Compound  Symmetry  Case  Theory  Remark  Formation energy [eV]
Hf3Sn2S3Se7  P3m1  neutral S on the Sn site (S_Sn) (site 2 of 2), supercell size: 45 atoms, reference: pure elements  LDA  doubtful: it includes the strain energy of another functional's geometry  1.35
BaMg2Ag4Zn  R-3m  neutral Ag-site vacancy (V_Ag) (4-fold site), supercell size: 32 atoms, reference: pure elements  r2SCAN+SOC  doubtful: it includes the strain energy of another functional's geometry  0.34
GaAl5N4P2  Cm  neutral Al-site vacancy (V_Al) (site 3 of 5), supercell size: 24 atoms, reference: pure elements  LDA  doubtful: it includes the strain energy of another functional's geometry  4.62
Al2B4N5As  R3  neutral B self-interstitial (B_i), supercell size: 48 atoms, reference: pure elements  HSE06  -  2.60
Sr3PbTe4  Pmmm  neutral interstitial H (H_i), supercell size: 32 atoms, reference: pure elements  PBEsol  -  1.56
LiRuBi2O6  P21/c  neutral Bi on the Li site (Bi_Li), supercell size: 40 atoms, reference: pure elements  HSE06  not the ground state; doubtful: it includes the strain energy of another functional's geometry  2.48
LaSnSe  P4/nmm  neutral La-site vacancy (V_La), supercell size: 24 atoms, reference: pure elements  PET-MAD-S 1.6 (machine-learned potential)  -  5.43
Ti5Ge2Si  Fmmm  neutral Si on the Ge site (Si_Ge), supercell size: 32 atoms, reference: pure elements  MACE-MPA-0 (machine-learned potential)  -  -0.31
WMoAl10  P312  neutral Al-site vacancy (V_Al) (site 2 of 5), supercell size: 36 atoms, reference: pure elements  PBEsol  -  2.06
ZrSn4S4Se6  P3m1  neutral S-site vacancy (V_S) (site 3 of 4), supercell size: 45 atoms, reference: pure elements  PET-OMat-S+D3(BJ) (machine-learned potential)  -  1.52
Ta3Nb2TiC6  P1  neutral Nb vacancy (site 1 of 2), 24-atom cell, from the pure elements  HSE06  doubtful: it includes the strain energy of another functional's geometry  5.46
MoCu5  R-3c  neutral Cu vacancy (next to 9 Cu and 3 Mo), 36-atom cell, Cu-rich  PET-OMAD-S (machine-learned potential)  -  1.44
In8P3Sb5  R3m  neutral P-site vacancy (V_P) (site 2 of 3), supercell size: 48 atoms, reference: pure elements  PBEsol+D3(BJ)  doubtful: it includes the strain energy of another functional's geometry  1.94
Ba6RhSb2  P31m  neutral Ba vacancy (12-fold site), 27-atom cell, from the pure elements  PBEsol  -  0.58
Rh3Ni2  I4/mmm  neutral Ni on the Rh site (Ni_Rh) (next to 8 Ni and 4 Rh), 25-atom host supercell, Ni-rich regime  PBEsol  -  0.15
Y6Si2PTe3  C2/m  neutral Si vacancy, 36-atom cell, from the pure elements  vdW-DF3-opt1  doubtful: it includes the strain energy of another functional's geometry  2.44
Sc4Ir3Ag  R-3m  neutral Ag on the Ir site (Ag_Ir) (14-fold site), supercell size: 32 atoms, reference: pure elements  r2SCAN+SOC  doubtful: it includes the strain energy of another functional's geometry  1.60
RbKAlF5  Pmmm  neutral K-site vacancy (V_K), supercell size: 32 atoms, reference: pure elements  r2SCAN+rVV10  -  7.49
NbWGeSi3  P4mm  neutral W vacancy, 24-atom cell, from the pure elements  MACE-MPA-0 (machine-learned potential)  -  2.74
TiSi4C5  Imm2  neutral C-site vacancy (V_C) (next to 2 Si and 2 Ti), supercell size: 50 atoms, reference: pure elements  r2SCAN  -  2.24
Ti8AlC4  C2/m  neutral Al on the C site (Al_C), supercell size: 26 atoms, reference: pure elements  r2SCAN  -  5.62
bismuth selenide bromide (BiSeBr)  -  neutral Bi on the Br site (Bi_Br) in a sheet, supercell size: 36 atoms, reference: pure elements  r2SCAN  -  2.92
GeSi6C6Sn  Cm  neutral C vacancy (site 4 of 6), 28-atom cell, from the pure elements  PET-OMat-S (machine-learned potential)  -  3.73
copper cobaltite (CuCo2O4)  Fd-3m  neutral interstitial F (F_i), supercell size: 28 atoms, reference: pure elements  r2SCAN+rVV10  doubtful: it includes the strain energy of another functional's geometry  0.12